compound & theory & energy from the start [eV] \\
\hline
Si: the Si(001) surface with 2 P, 1 Si and 1 H added, structure 0c6df4 & PBEsol & -1.24 \\